WZ InAs, indium-site mercury (Hg_In), site fraction 1/18 by DFT-LDA (remark: doubtful: it includes the strain energy of another functional's geometry) => substitution energy 1.09 eV
Au-Ag-Sn compound Au₂AgSn in #123, silver-site cadmium (Cd_Ag), site fraction 1/8 by TM (remark: doubtful: it includes the strain energy of another functional's geometry) => substitution energy -0.11 eV
palladium telluride Pd₂Te₃ in #166, neutral palladium on the tellurium site (Pd_Te) (3-fold site), supercell size: 35 atoms by DFT (PBEsol) => mean density of states in a window of roughly ±0.4 eV centred on E_F 0.530 states/eV per atom
Mn-Fe-Ni compound MnFe₃Ni₂ in #12, (001) surface plane, thickness t = 5.2 Å by DFT (PBEsol) => surface energy per unit area 3.00 J/m^2
strontium magnesium titanium oxide SrMg₂Ti₂O₇ in #44, neutral titanium monovacancy (V_Ti), supercell size: 24 atoms by DFT (PBEsol) (remark: doubtful: the moment doesn't fit the electron count, so bands are partly filled on this k-mesh) => total spin moment per cell 3.875 μB, max. atomic spin moment m_s 0.600 μB
La-Pt-Zn compound La₂Pt₅Zn₅ in #47, platinum-site silver (Ag_Pt) (next to 6 Zn), site fraction 1/10 by r²SCAN+rVV10 => mean density of states in a window of roughly ±0.4 eV centred on E_F 0.455 states/eV per atom
Mo₂STe₃ in #12, atomically thin sheet, 3 layers thick by r2SCAN meta-GGA (remark: doubtful) => EA 4.32 eV
manganese tin oxide Mn₂Sn₃O₈ in #12, (110) surface plane, thickness t = 10.5 Å by r2SCAN meta-GGA => net magnetic moment μ 0.77 μB/atom
tantalum niobium silicide Ta₅NbSi₄ in #83 by rSCAN (remark: doubtful: it includes the strain energy of another functional's geometry) => enthalpy of mixing ΔH_mix from the P4/mbm end members Nb₃Si₂ and Ta₃Si₂ 10.16 meV atom⁻¹
Ni-Co-Ru compound NiCo₃Ru in #63 by DFT (PBEsol) => enthalpy of formation 0.10 eV/atom
Al₅PAsSb₃(112̄0) slab in #160, thickness t = 8.4 Å by rVV10 => EA 4.23 eV
cadmium palladium oxide CdPd₃O₄ in #223, neutral cadmium monovacancy (V_Cd), supercell size: 32 atoms by PBEsol+DMFT => highest long-lived on-site d-electron moment in the paramagnetic (PM) phase 0.107 μB, largest instantaneous d-shell magnetic moment 0.963 μB